Calculated properties

With r2SCAN+rVV10, we obtain for a Cl atom (in Cl3Si; bonded to Si; Cl-Si 2.07 Å; one of 2 alike) of the adsorbed product of the step Si2Cl6 → SiCl3* + SiCl3* (SiCl3 = trichlorosilyl) on clean wurtzite ZnO(101̄0) (coverage 0.75 per nm²) (remark: the product may have lower forms) a z coordinate relative to the highest non-hydrogen atom of the slab without adsorbate of 2.7 Å. Calculations on the reaction CH3OH* → CH3O* + H* on Rh(211) precovered with 1.7 (EtCp) per nm² (1.78 nm² cell) with harmonic transition-state theory on r2SCAN+rVV10//rev-vdW-DF2 (remark: the same calculation in rev-vdW-DF2 missed its lab check on clean surfaces' barriers; the slab's lower magnetic state isn't used) yield a log10(k_1/s⁻¹), forward step, T = 200 °C of 8.6, a log10(k_1/s⁻¹), forward step, T = 300 °C of 9.3, a log10(k_1/s⁻¹), forward step, T = 400 °C of 9.9 and a base-10 logarithm of the per-site reverse rate constant in s⁻¹ at 300 °C and unit coverages of 3.8. With rev-vdW-DF2, we obtain for the band of the Si-O stretch of O bonded to Hf and Si (mixed with the Hf-O stretch of O bonded to Hf and Si; one mode per cell) at the reacting site before the step O-HfCl3* + MeNH2 → O-HfCl2(NHMe)* + HCl (earlier: HfCl4 binds at O-H and loses Cl as HCl) on α-cristobalite SiO2(101) with 4.9 single silanols per nm² (1.6 nm² cell) (remark: not checked against measurements) an out-of-plane IR intensity per cell of 370 km/mol. Calculations on gaseous NFCl (name: chlorofluoronitrogen) with binary-encounter-Bethe (BEB) theory on G0W0 levels//ωB97X-D3(BJ) (remark: not checked against measurements) yield an electron energy at the ionization cross section maximum of 91 eV. With RPBE//r2SCAN+rVV10, we obtain for the reaction AlMe3 → AlMe2* + Me* (dissociative adsorption) on adsorbate-free Ag(111) (1.15 nm² cell) (remark: r2SCAN+rVV10 missed its lab check on barriers) an activation energy with respect to the adsorbed reactant of 0.72 eV, a ΔE‡ measured from the infinitely separated reactants of 1.10 eV, a barrier for the reverse reaction of 0.01 eV and an E_a,overall (largest energy increase from any state to a later one) of 1.10 eV. Calculations on an O atom (bonded to 2 Ga and 2 Zn at 1.90 to 2.07 Å) in amorphous oxide of Ga and Zn in the atomic ratio 5:1 (defect-free, quenched sample 6) with r2SCAN with semicore states (remark: such values missed their lab check; a learned potential made the glass) yield a C_Q (e²qQ/h) of ¹⁷O of 1.45 MHz. With HSE, we obtain for polar o-Hf₀.₂₅Zr₀.₇₅O₂ with 12.5% of the cations replaced by La and 3.12% of the O sites left vacant as compensation (stress-free, one quasi-random Zr21Hf7La4O62 cell) (remark: not checked against measurements; the polar phase is strongly distorted) a ⟨ε_∞⟩ of 4.52. Calculations on the Oᵢ–Vac(Ta) center in ditantalum silicide (Ta₂Si) (No. 140) with RPBE (remark: not checked against measurements) yield a formation energy relative to the most stable O site in the extreme Ta-rich limit, where a native defect has zero formation energy of 3.52 eV, a formation energy relative to the most stable O site in the extreme Si-rich limit, where a native defect has zero formation energy of 0.76 eV and a relative formation energy of O (most stable site = 0) at chemical potentials midway between the two limits of 1.71 eV.